DFT results

We ran optB88-vdW//rev-vdW-DF2 on the reaction SiH2F2* → SiH2F* + F* on Ni-terminated δ-Ni2Si(100) (axes b < a < c) (remark: the same calculation in rev-vdW-DF2 missed its lab check; it probably has a faster way to split) and found that its activation energy (Ea) relative to the adsorbed reactant state is 1.03 eV and its apparent activation energy relative to the gas-phase reactant is -0.60 eV. When gaseous (SiMeCl2)2 (name: 1,1,2,2-tetrachloro-1,2-dimethyldisilane) is calculated with CCSD(T)//ωB97X-D3(BJ), the first vertical ionization energy is 9.96 eV, the ionization energy (adiabatic) is 9.16 eV and the electron affinity (adiabatic) is 0.52 eV. When a bromine dopant on an oxygen site (Br_O) in quartz (silica) (space group P3₂21) is calculated with DFT-r2SCAN, the Br–Si nearest-neighbour bond length for charge +1 is 2.26 angstrom, the distance of the Br atom from the lattice site, charge +1 is 0.65 angstrom, the Br–Si nearest-neighbour bond length for charge 0 is 2.15 angstrom, the distance of the Br atom from the lattice site, charge 0 is 0.61 angstrom, the Br–Si nearest-neighbour bond length for charge -1 is 2.12 angstrom and the distance of the Br atom from the lattice site, charge -1 is 0.57 angstrom. We ran HSE06 on r2SCAN+rVV10 geometries on gadolinium-doped ZrO₂, antipolar orthorhombic phase (Pbca), 6.25% of cation sites doped, 1.56% of oxygen sites vacant as compensation (+1% biaxial strain relative to the polar phase's (001) plane, lowest-energy orientation for this phase, one Zr₃₀Gd₂O₆₃ SQS cell) (remark: not checked against measurements; 4f levels left out) and found that its shift of the highest occupied level from its position in the polar Pca2_1 film, using anion alignment is -0.11 eV and its CBO with respect to the polar Pca21 film, aligned at the anions is -0.16 eV.